Crystal  Case  Functional  Remark  Computed mean energy of the second-lowest Pb p level in the gap (above the valence band edge) [eV]  Computed bottom of the second-lowest Pb p level in the gap (above the valence band edge) [eV]  Computed top of the second-lowest Pb p level in the gap (above the valence band edge) [eV]  Filling of the second-lowest Pb p level in the gap [%]  Share on Pb of the second-lowest Pb p level in the gap [%]
3C-SiC:Pb (F-43m, 1.56% of C sites, [Pb] = 7.6×10²⁰ cm⁻³)  neutral dopants arranged periodically, fixed undoped r2SCAN cell, without spin-orbit interaction  HSE06 on r2SCAN geometries  not checked against measurements  1.28  1.18  1.42  100  31